Simulation summary

[r²SCAN+rVV10, harmonic] DyB3O6 [P1]: lowest optical phonon at Γ (negative if imaginary) by r2SCAN = 110 cm⁻¹, highest phonon at Γ without the LO shift by r2SCAN = 1473 cm⁻¹, lowest phonon among the waves that double the cell (negative if imaginary) by r2SCAN = 24 cm⁻¹, most imaginary phonon (negative, or 0 if there is none) by r2SCAN = 0 cm⁻¹, top of the phonon spectrum by r2SCAN = 1555 cm⁻¹, mean phonon frequency by r2SCAN = 621 cm⁻¹
[r²SCAN, harmonic] Ba3Lu2Hf3O12 [R3]: lowest optical phonon at Γ (negative if imaginary) by r2SCAN = 80 cm⁻¹, highest phonon at Γ without the LO shift by r2SCAN = 797 cm⁻¹, lowest phonon among the waves that double the cell (negative if imaginary) by r2SCAN = 47 cm⁻¹, most imaginary phonon (negative, or 0 if there is none) by r2SCAN = 0 cm⁻¹, top of the phonon spectrum by r2SCAN = 797 cm⁻¹, mean phonon frequency by r2SCAN = 289 cm⁻¹
[r²SCAN, harmonic] LiAlS2 [Pna21]: lowest optical phonon at Γ (negative if imaginary) by r2SCAN = 97 cm⁻¹, highest phonon at Γ without the LO shift by r2SCAN = 474 cm⁻¹, lowest phonon among the waves that double the cell (negative if imaginary) by r2SCAN = 73 cm⁻¹, most imaginary phonon (negative, or 0 if there is none) by r2SCAN = 0 cm⁻¹, top of the phonon spectrum by r2SCAN = 528 cm⁻¹, mean phonon frequency by r2SCAN = 290 cm⁻¹
[r²SCAN+rVV10, harmonic] LiVO2F2 [I41md]: lowest optical phonon at Γ (negative if imaginary) by r2SCAN = 118 cm⁻¹, highest phonon at Γ without the LO shift by r2SCAN = 934 cm⁻¹, lowest phonon among the waves that double the cell (negative if imaginary) by r2SCAN = 72 cm⁻¹, most imaginary phonon (negative, or 0 if there is none) by r2SCAN = 0 cm⁻¹, top of the phonon spectrum by r2SCAN = 934 cm⁻¹, mean phonon frequency by r2SCAN = 383 cm⁻¹
[r²SCAN, harmonic] Li4BaTe3 [P4/mmm], element: Ba: lowest optical phonon at Γ (negative if imaginary) by r2SCAN = 47 cm⁻¹, highest phonon at Γ without the LO shift by r2SCAN = 388 cm⁻¹, lowest phonon among the waves that double the cell (negative if imaginary) by r2SCAN = 23 cm⁻¹, most imaginary phonon (negative, or 0 if there is none) by r2SCAN = 0 cm⁻¹, top of the phonon spectrum by r2SCAN = 406 cm⁻¹, mean phonon frequency by r2SCAN = 186 cm⁻¹
[r²SCAN, harmonic] Cs2Sr2W2O9 [P-3m1]: lowest optical phonon at Γ (negative if imaginary) by r2SCAN = -114 cm⁻¹, highest phonon at Γ without the LO shift by r2SCAN = 866 cm⁻¹, lowest phonon among the waves that double the cell (negative if imaginary) by r2SCAN = -107 cm⁻¹, most imaginary phonon (negative, or 0 if there is none) by r2SCAN = -114 cm⁻¹, top of the phonon spectrum by r2SCAN = 882 cm⁻¹
[r²SCAN, harmonic] Ni2Si [P-62m]: lowest optical phonon at Γ (negative if imaginary) by r2SCAN = 150 cm⁻¹, highest phonon at Γ without the LO shift by r2SCAN = 412 cm⁻¹, lowest phonon among the waves that double the cell (negative if imaginary) by r2SCAN = 91 cm⁻¹, most imaginary phonon (negative, or 0 if there is none) by r2SCAN = 0 cm⁻¹, top of the phonon spectrum by r2SCAN = 429 cm⁻¹, mean phonon frequency by r2SCAN = 242 cm⁻¹
[r²SCAN+rVV10, harmonic] Ca4SeS3 [Cmmm]: lowest optical phonon at Γ (negative if imaginary) by r2SCAN = 110 cm⁻¹, highest phonon at Γ without the LO shift by r2SCAN = 283 cm⁻¹, lowest phonon among the waves that double the cell (negative if imaginary) by r2SCAN = 77 cm⁻¹, most imaginary phonon (negative, or 0 if there is none) by r2SCAN = 0 cm⁻¹, top of the phonon spectrum by r2SCAN = 337 cm⁻¹, mean phonon frequency by r2SCAN = 191 cm⁻¹
[r²SCAN, harmonic] Na2Ta4W5H11 [I-4m2]: lowest optical phonon at Γ (negative if imaginary) by r2SCAN = 32 cm⁻¹, highest phonon at Γ without the LO shift by r2SCAN = 1802 cm⁻¹, lowest phonon among the waves that double the cell (negative if imaginary) by r2SCAN = -18 cm⁻¹, top of the phonon spectrum by r2SCAN = 1841 cm⁻¹
[r²SCAN, harmonic] Li2BeCl4 [I-42m]: lowest optical phonon at Γ (negative if imaginary) by r2SCAN = 76 cm⁻¹, highest phonon at Γ without the LO shift by r2SCAN = 543 cm⁻¹, lowest phonon among the waves that double the cell (negative if imaginary) by r2SCAN = 43 cm⁻¹, most imaginary phonon (negative, or 0 if there is none) by r2SCAN = 0 cm⁻¹, top of the phonon spectrum by r2SCAN = 600 cm⁻¹, mean phonon frequency by r2SCAN = 254 cm⁻¹
[r²SCAN+rVV10, harmonic] Cs3Zn4Sb5O18 [P321], element: Cs: lowest optical phonon at Γ (negative if imaginary) by r2SCAN = 31 cm⁻¹, highest phonon at Γ without the LO shift by r2SCAN = 681 cm⁻¹, lowest phonon among the waves that double the cell (negative if imaginary) by r2SCAN = 19 cm⁻¹, most imaginary phonon (negative, or 0 if there is none) by r2SCAN = 0 cm⁻¹, top of the phonon spectrum by r2SCAN = 690 cm⁻¹, mean phonon frequency by r2SCAN = 337 cm⁻¹
[r²SCAN, harmonic] LaPtCu [P63/mmc]: lowest optical phonon at Γ (negative if imaginary) by r2SCAN = 58 cm⁻¹, highest phonon at Γ without the LO shift by r2SCAN = 188 cm⁻¹, lowest phonon among the waves that double the cell (negative if imaginary) by r2SCAN = 31 cm⁻¹, most imaginary phonon (negative, or 0 if there is none) by r2SCAN = 0 cm⁻¹, top of the phonon spectrum by r2SCAN = 199 cm⁻¹, mean phonon frequency by r2SCAN = 103 cm⁻¹
[r²SCAN, harmonic] Na2TlSb [Fm-3m]: lowest optical phonon at Γ (negative if imaginary) by r2SCAN = 25 cm⁻¹, highest phonon at Γ without the LO shift by r2SCAN = 159 cm⁻¹, lowest phonon among the waves that double the cell (negative if imaginary) by r2SCAN = -34 cm⁻¹, most imaginary phonon (negative, or 0 if there is none) by r2SCAN = -34 cm⁻¹, top of the phonon spectrum by r2SCAN = 183 cm⁻¹
[r²SCAN, harmonic] Li5Ni3Si4 [P-3m1]: lowest optical phonon at Γ (negative if imaginary) by r2SCAN = 102 cm⁻¹, highest phonon at Γ without the LO shift by r2SCAN = 511 cm⁻¹, lowest phonon among the waves that double the cell (negative if imaginary) by r2SCAN = 60 cm⁻¹, most imaginary phonon (negative, or 0 if there is none) by r2SCAN = 0 cm⁻¹, top of the phonon spectrum by r2SCAN = 516 cm⁻¹, mean phonon frequency by r2SCAN = 305 cm⁻¹
[r²SCAN, harmonic] RaBaPbTeO6 [I-4]: lowest optical phonon at Γ (negative if imaginary) by r2SCAN = 23 cm⁻¹, highest phonon at Γ without the LO shift by r2SCAN = 665 cm⁻¹, lowest phonon among the waves that double the cell (negative if imaginary) by r2SCAN = 26 cm⁻¹, most imaginary phonon (negative, or 0 if there is none) by r2SCAN = 0 cm⁻¹, top of the phonon spectrum by r2SCAN = 674 cm⁻¹, mean phonon frequency by r2SCAN = 262 cm⁻¹
[r²SCAN+rVV10, harmonic] BaRu2O6 [P-31m], element: Ru: lowest optical phonon at Γ (negative if imaginary) by r2SCAN = 97 cm⁻¹, highest phonon at Γ without the LO shift by r2SCAN = 656 cm⁻¹, lowest phonon among the waves that double the cell (negative if imaginary) by r2SCAN = 24 cm⁻¹, most imaginary phonon (negative, or 0 if there is none) by r2SCAN = 0 cm⁻¹, top of the phonon spectrum by r2SCAN = 671 cm⁻¹, mean phonon frequency by r2SCAN = 353 cm⁻¹